Calculated properties

LDA run on Mg2ZnHgSi4As8 [Pm] (remark: doubtful: it includes the strain energy of another functional's geometry) finished: energy of mixing ΔE_mix (reference states: MgHgSi2As4 and MgZnSi2As4, both in space group Ama2) = 1.905 meV atom⁻¹